Computed values

Al4CoNi3 (Im-3m) | DFT (PBE) (remark: doubtful: it includes the strain energy of another functional's geometry) | energy relative to the composition-weighted average of NiAl and CoAl in their Pm-3m forms: 13.63 meV atom⁻¹